DFT results

formula & symmetry & system & method & result \\
\hline
Cl1 Eu1 H1 & #129 & at 600 K & r²SCAN & lattice heat conductivity 1.6 W/(m·K); lattice thermal conductivity κ$_{pure}$ of isotopically pure material 1.6 W/(m·K); polycrystalline lattice thermal conductivity (100 nm grain size) 1.3 W/(m·K); lattice component of thermal diffusivity 0.78 mm²/s; constant-volume heat capacity 1.99 MJ/(m³ K); anharmonic linewidth/frequency (heat-capacity-weighted, %) 7.9 \\
Ga1 O6 Pd1 Te1 & #15 & at 300 K & r²SCAN & median mean free path Λ of thermal energy carriers 55 nm; median v$_g$ (heat carriers) 3.2 km s⁻¹; thermal-conductivity-weighted median phonon lifetime 16 ps \\
As1 Cl1 Te1 & #156 & at 300 K & r2SCAN+rVV10 & a-axis lattice thermal conductivity 3.6 W/(m·K); lattice thermal conductivity along the b axis 3.6 W/(m·K); lattice thermal conductivity along [001] 0.93 W/(m·K) \\
O3 Pm2 & #12 & - & HSE & ion-clamped dielectric constant 4.03; refractive index (RI) 2.01; birefringence magnitude 0.039; normal-incidence reflectance below the band gap 0.112; electronic polarisability 9.21 Å³ per formula unit \\